Simulation summary

Crystal; Symmetry; System; Method; Remark; Isotropic ¹⁰³Rh hyperfine coupling a [MHz]; Anisotropic ¹⁰³Rh hyperfine constant b (A∥ = a + 2b) [MHz]
rutile GeO₂; P4₂/mnm, no. 136; Rh_{Ge}, charge +1, spin 1, about D2h symmetry, nucleus: Rh with 6 O at 1.91 to 1.92 Å, part of the defect and with the most spin; r2SCAN on HSE06 geometries; "transition-metal guests' couplings missed their lab check; the orbital term is left out, and may be large"; 33.3; -9.13
β-Si3N4; P63/m; interstitial Rh, charge +1, spin 1, about S6 symmetry, nucleus: Rh with 6 N at 2.46 Å and 6 Si at 2.81 Å, part of the defect and with the most spin; r2SCAN on HSE06 geometries; "transition-metal guests' couplings missed their lab check; the orbital term is left out, and may be large"; 88.8; 6.98